Simulation summary

crystal, space group, method, density of electronic states g(E) within roughly 0.2 eV on either side of the Fermi level [states/eV per atom], spin polarisation near the Fermi level [%], maximum local spin moment [μ_B]
Co6MoNb, P-6m2, BLYP, 0.903, 9.61, 0.349